compound	space group	system	functional	N(E) within ~0.4 eV of EF [states/eV per atom]
Zr5CN4	Immm	neutral B interstitial, 30-atom cell	r2SCAN+SOC	0.279
AsLa2O2PPd2	P4mm	Sn incorporated on the As sublattice (Sn_As), on 1 of 4 sublattice sites	r2SCAN+SOC	0.344
TaWGe2Si2	P4/mmm	neutral Ge-on-W antisite, 24-atom cell	r2SCAN+SOC	0.292
Al3Co2Ti3	P-62m	neutral antisite Ti on the Al sublattice (Ti_Al), supercell size: 24 atoms	HSE06	0.445